Simulation summary

Within HSE06 hybrid DFT, YSnN$_2$ in R$\bar{3}$m, No. 166 (remark: without LO-TO splitting) is found to have a top optical phonon of 445 cm-1.

TiAs2O6F2 in P-3m1 (on the lattice of HfAs2O6F2) was studied in rVV10, where its lowest optical phonon at the zone centre (negative if imaginary) equals 30.07 cm⁻¹.

Cu2HgSiSSe3 in Cm was studied in WC, where its volume equals 21.3 Å³/atom.

Within HSE06 hybrid DFT, half-Heusler TaIrGe (-2% biaxial strain in the (110) plane) is found to have a calculated smallest direct gap of 2.346 eV.